| Formula | Symmetry | Case | Method | Remark | log₁₀ c_v for 50% H trapping at 100 °C (c_v in vacancies per host atom) | log₁₀ c_v for 50% H trapping at 400 °C (c_v in vacancies per host atom) | log₁₀ c_v for 50% H trapping at 800 °C (c_v in vacancies per host atom) |
|---|---|---|---|---|---|---|---|
| WSi2 | I4/mmm, tetragonal | hydrogen trapped by the tungsten vacancy | RPBE on rescaled r²SCAN geometries | not checked against measurements | -10.0 | -5.8 | -3.9 |
| Ta4N5 | I4/m, tetragonal | hydrogen trapped by the tantalum vacancy | RPBE on rescaled r²SCAN geometries | not checked against measurements | -15.6 | -8.9 | -5.8 |